formula & space group & system & theory & remark & result \\
\hline
Ti₄Ni & #87 & - & SevenNet-0 (machine-learned potential) & - & elastic tensor component C44 31.57 GPa; VRH Poisson's ratio 0.413; vL (polycrystal) 5.340 km/s; transverse elastic wave velocity in the polycrystal 2.052 km/s; θD^el 278.4 K \\
TiFe4Ir & F-43m & - & GGA-PBEsol & - & elastic tensor component C44 134.5 GPa; highest spin moment of any atom 1.691 μ_B; magnetocrystalline anisotropy energy (positive for an easy axis) 0.000 meV atom⁻¹; MAE density (easy axis if positive) 0.000 MJ/m³; orbital magnetic moment μL of the most magnetic species 0.082 μ_B; VRH Poisson's ratio 0.281 \\
PrAuAl₃ & #107 & - & PET-OMat-S (machine-learned potential) & - & elastic tensor component C44 52.38 GPa; VRH Poisson's ratio 0.282; vL (polycrystal) 4.631 km/s; transverse elastic wave velocity in the polycrystal 2.552 km/s; θD^el 308.6 K \\
Y₃PdCd₂ & #123 & - & PET-OMat-S (machine-learned potential) & - & elastic tensor component C44 30.25 GPa; VRH Poisson's ratio 0.329; vL (polycrystal) 3.826 km/s; transverse elastic wave velocity in the polycrystal 1.931 km/s; θD^el 221.3 K \\
MnInAsSe & R3m & - & SevenNet-0 (machine-learned potential) & not the ground state & elastic tensor component C44 13.69 GPa; VRH Poisson's ratio 0.350; vL (polycrystal) 3.771 km/s; transverse elastic wave velocity in the polycrystal 1.813 km/s; θD^el 200.0 K \\
In₅BAs₄Sb₂ & #156 & - & GGA-PBEsol & - & elastic tensor component C44 20.74 GPa; VRH Poisson's ratio 0.377; Vickers hardness (empirical model) 2.131 GPa; vL (polycrystal) 3.578 km/s; transverse elastic wave velocity in the polycrystal 1.588 km/s; θD^el 175.9 K \\
CeZnPb & #194 & - & SevenNet-l3i5 (machine-learned potential) & - & elastic tensor component C44 25.37 GPa; VRH Poisson's ratio 0.368; vL (polycrystal) 2.660 km/s; transverse elastic wave velocity in the polycrystal 1.214 km/s; θD^el 138.6 K \\
HfIr₆Sn & #123 & - & PET-OMat-S (machine-learned potential) & - & elastic tensor component C44 163.1 GPa; VRH Poisson's ratio 0.273; vL (polycrystal) 4.699 km/s; transverse elastic wave velocity in the polycrystal 2.625 km/s; θD^el 347.3 K \\
NiRhAl₂ & #225 & - & GAM & - & elastic tensor component C44 125.7 GPa; VRH Poisson's ratio 0.325 \\
TiWCo9Cu & R3m & - & EAM (force field) & - & elastic tensor component C44 41.61 GPa; VRH Poisson's ratio 0.430; vL (polycrystal) 4.561 km/s; transverse elastic wave velocity in the polycrystal 1.603 km/s; θD^el 236.3 K \\
Ta₂VO₆ & #136 & - & PET-OMat-S (machine-learned potential) & not the ground state & elastic tensor component C44 60.79 GPa; VRH Poisson's ratio 0.306; vL (polycrystal) 5.915 km/s; transverse elastic wave velocity in the polycrystal 3.124 km/s; θD^el 453.8 K \\
Sc₂CdGa₂ & #127 & - & SevenNet-l3i5 (machine-learned potential) & - & elastic tensor component C44 34.41 GPa; VRH Poisson's ratio 0.350; vL (polycrystal) 4.495 km/s; transverse elastic wave velocity in the polycrystal 2.158 km/s; θD^el 265.7 K \\
Ag2Zn3In3 & R32 & on the lattice of Ag2Zn3Al3 & PET-OMat-S (machine-learned potential) & - & elastic tensor component C44 55.88 GPa; VRH Poisson's ratio 0.360; vL (polycrystal) 4.619 km/s; transverse elastic wave velocity in the polycrystal 2.162 km/s; θD^el 285.2 K \\
CoNi₃Cu₄ & #99 & - & EAM (force field) & - & elastic tensor component C44 96.64 GPa; VRH Poisson's ratio 0.290; vL (polycrystal) 5.049 km/s; transverse elastic wave velocity in the polycrystal 2.748 km/s; θD^el 405.4 K \\
CuMn₂Al₃ & #123 & - & SevenNet-0 (machine-learned potential) & - & elastic tensor component C44 90.18 GPa; VRH Poisson's ratio 0.348; vL (polycrystal) 6.358 km/s; transverse elastic wave velocity in the polycrystal 3.069 km/s; θD^el 433.1 K \\
NiAlF₆ & #148 & - & PET-OMat-S (machine-learned potential) & - & elastic tensor component C44 75.81 GPa; VRH Poisson's ratio 0.108; vL (polycrystal) 5.805 km/s; transverse elastic wave velocity in the polycrystal 3.847 km/s; θD^el 555.3 K \\
RePd5Pb & P4/mmm & - & PET-OMat-S (machine-learned potential) & - & elastic tensor component C44 38.72 GPa; VRH Poisson's ratio 0.342; vL (polycrystal) 3.879 km/s; transverse elastic wave velocity in the polycrystal 1.901 km/s; θD^el 244.1 K \\
Cs2NaInClF5 & I4mm & - & PET-OMat-S+D3(BJ) (machine-learned potential) & - & elastic tensor component C44 13.34 GPa; VRH Poisson's ratio 0.300; vL (polycrystal) 3.304 km/s; transverse elastic wave velocity in the polycrystal 1.765 km/s; θD^el 215.3 K \\
Co₃CuO & #221 & - & r2SCAN meta-GGA & - & elastic tensor component C44 62.83 GPa; highest spin moment of any atom 1.480 μ_B; VRH Poisson's ratio 0.305; vL (polycrystal) 5.963 km/s; transverse elastic wave velocity in the polycrystal 3.158 km/s; θD^el 479.5 K \\
SrAl₂ & #191 & fixed SrGa₂ cell & PET-OMAD-S (machine-learned potential) & - & elastic tensor component C44 30.53 GPa; VRH Poisson's ratio 0.253; vL (polycrystal) 5.571 km/s; transverse elastic wave velocity in the polycrystal 3.203 km/s; θD^el 362.1 K \\
Ga₃Al₂P₂Sb₃ & #119 & fixed Ga₃Al₂As₂Sb₃ cell & GGA-PBEsol & - & elastic tensor component C44 41.44 GPa; VRH Poisson's ratio 0.224; vL (polycrystal) 4.688 km/s; transverse elastic wave velocity in the polycrystal 2.796 km/s; θD^el 309.6 K \\
NiAuAgSn₂ & #156 & - & PET-OMat-S (machine-learned potential) & - & elastic tensor component C44 15.10 GPa; VRH Poisson's ratio 0.464 \\
Cd₅S₂Te₃ & #166 & - & PET-OMAD-S (machine-learned potential) & - & elastic tensor component C44 31.50 GPa; VRH Poisson's ratio 0.329; vL (polycrystal) 3.663 km/s; transverse elastic wave velocity in the polycrystal 1.850 km/s; θD^el 214.1 K \\
LiLa2AgO2Te2 & P-4m2 & - & MACE-MPA-0 (machine-learned potential) & - & elastic tensor component C44 23.59 GPa; VRH Poisson's ratio 0.299; vL (polycrystal) 3.811 km/s; transverse elastic wave velocity in the polycrystal 2.039 km/s; θD^el 241.9 K \\